Q: What does HSE06 give for Ir₂Sb₂TeS in P2₁, no. 4?
A: The theoretical band gap is 0.00 eV.